Computed values

## CaAl2Te4 [I422]
DFT-r2SCAN results
directionally averaged hole effective mass (harmonic mean): 0.511 m_0
modulus of rigidity (Hill average): 12.67 GPa
Young's modulus (Voigt–Reuss–Hill average): 33.13 GPa
C11: 32.86 GPa
C12: 28.20 GPa

## MgSnP2 [I-42d, no. 122], under uniaxial strain of +1.2% in the [110] direction
DFT-r2SCAN results
static relative permittivity: 10.7

## Zn7S4Te3 [R3m]
Stillinger-Weber (force field) results
frequency of the lowest Γ-point optical mode (negative values denote imaginary frequencies): 31.59 cm⁻¹

## ZnBe4Se2Te3 [I-4m2, no. 119]
DFT-PBEsol results
enthalpy of formation: -0.48 eV/atom